| compound | space group | case | theory | remark | result | expt. |
|---|---|---|---|---|---|---|
| tetragonal PtCoK₂F₆ | No. 123 | - | CHGNet 0.3.0 (machine-learned potential) | - | minimum optical phonon frequency ω_min at the Γ point (imaginary modes negative) -169.2 1/cm | - |
| cubic MnTiCa₂O₆ | No. 225 | - | r²SCAN | not the ground state | directionally averaged hole effective mass (harmonic mean) 1.109 m₀; largest local magnetic moment (spin contribution) 2.693 Bohr magnetons | - |
| PbSb2O6-type SrSb₂O₆ | - | (0001)-plane biaxial strain: -1.2% | PET-OMat-S (machine-learned potential) | - | total energy per atom referenced to zero strain 3.669 meV/atom; avg. in-plane stress (+ = tension) -3.287 GPa | - |
| monoclinic ZrHfO₄ | No. 7 | (001)-plane biaxial strain: -1.5% | GLLB-SC | - | calculated minimum vertical band gap 7.362 eV | - |
| monoclinic NbAlO₄ | No. 12 | [001]–[010] shear strain: +3.6% | PBEsol | - | ⟨d_NN⟩ 1.859 Å; shortest Al–X distance (X in the first shell) 1.854 Å; maximum first-shell Al–neighbour separation r_max 1.978 Å | - |
| NiAs-type MgTe | - | - | PBE0@PBE | - | calculated minimum vertical band gap 3.205 eV | MgTe (zincblende, F-43m): band gap = 3.4 eV (direct, low temperature) |
| tetragonal CrN | No. 139 | [100]–[001] shear strain: +2.4% | PET-OMat-S (machine-learned potential) | - | total energy per atom referenced to zero strain 1.620 meV/atom; shear stress 2.471 GPa | - |
| Cu4BN2Cl | P4/mmm | - | PET-MAD-S 1.6 (machine-learned potential) | without LO-TO splitting | highest Γ-point phonon frequency 1444 1/cm | - |